Simulation summary

Calculations on a Ga atom (neighbours O at 1.83, 1.83 and 1.86 Å; H at 1.63 Å; nearest metal Zn at 3.09 Å; 1.63 Å from the defect) at an O vacancy holding two H (charge 0; as two H on metals; the missing O was bonded to 1 Ga and 2 Zn; nearest metals Zn at 1.7 Å, Ga at 2.2 Å, Zn at 2.6 Å, Zn at 3.3 Å and Ga at 3.7 Å) in InGaZnO4 in a low-density amorphous state at 5.53 g/cm³ with DFT-r2SCAN (remark: such values missed their lab check; a learned potential made the glass; includes a lasting rearrangement of the glass) yield a quadrupole coupling C_Q of ⁷¹Ga of 7.2 MHz and a field-gradient asymmetry η of 0.82.
With rev-vdW-DF2//r2SCAN+rVV10, we obtain for the reaction O-H* + HfCl4 → O-HfCl3* + HCl at a full inhibitor layer of butanoic acid (bound by nPrCOOH + OH* → C4H7O2* + H2O; 3.4 per nm²), less one molecule per cell, on a-SiO2 (4.1 OH/nm²) (1.45 nm² surface unit cell) (remark: not checked against measurements; one patch of a glass that a learned potential made; the slab has a lower form) a reaction energy (from the separated reactants to the adsorbed products) of -0.98 eV.